Calculated properties

r2SCAN meta-GGA gives Hf2ZrVO8 (hafnium zirconium vanadium oxide) [No. 65] (-2.4% biaxial strain in the (001) plane) a magnetic moment per atom of 0.08 Bohr magnetons per atom.
LAK gives NaLiMn2Se4 [Pm] a magnetic moment per atom of 1.00 Bohr magnetons per atom.
DFT (PBEsol) gives MnFeAgGe (manganese iron silver germanide) [No. 216] a magnetic moment per atom of 1.30 Bohr magnetons per atom.
DFT (PBEsol) gives Mn3Se2 (manganese selenide) [No. 99] (+2.25% shear strain between [100] and [001]) a magnetic moment per atom of 1.17 Bohr magnetons per atom.
PBE+U predicts that intermetallic Li2Gd3Au7Sn2 [No. 58] has a magnetic moment per atom of 1.56 Bohr magnetons per atom.
PBE+D3(BJ) predicts that BiVSe4 (bismuth vanadium selenide) [No. 187] has a magnetic moment per atom of 0.16 Bohr magnetons per atom.
DFT (PBE) predicts that Ba2O6SbV [No. 123] has a magnetic moment per atom of 0.14 Bohr magnetons per atom.
WC predicts that intermetallic NiMn [No. 166] has a magnetic moment per atom of 0.00 Bohr magnetons per atom.
In experiments on YNi3 (R-3m), the saturation moment per atom is 0.03 μB (magnetic measurement). r2SCAN meta-GGA gives intermetallic YNi3 [No. 221] a magnetic moment per atom of 0.10 Bohr magnetons per atom.
HSE06 hybrid DFT gives ReS3SeW [No. 156] a magnetic moment per atom of 0.13 Bohr magnetons per atom.
rSCAN gives MnSe (manganese selenide) [No. 194] (+1% biaxial strain in the (10-10) plane) a magnetic moment per atom of 0.00 Bohr magnetons per atom.
DFT (PBEsol) gives intermetallic FeCoNi2 [No. 25] a magnetic moment per atom of 1.41 Bohr magnetons per atom.
PBE+U predicts that F2Mn2O4Se [No. 15] has a magnetic moment per atom of 0.00 Bohr magnetons per atom.
In the lab, CoPt (tetragonal, P4/mmm) shows a saturation moment per atom of 1.18 μB. r2SCAN meta-GGA predicts that intermetallic CoPt [No. 221] has a magnetic moment per atom of 1.21 Bohr magnetons per atom.
DFT (PBEsol) predicts that ScFeO3 (scandium iron oxide) [No. 160] has a magnetic moment per atom of 0.50 Bohr magnetons per atom.
DFT (PBE) gives VSnSe4 [P-3m1] a magnetic moment per atom of 0.19 Bohr magnetons per atom.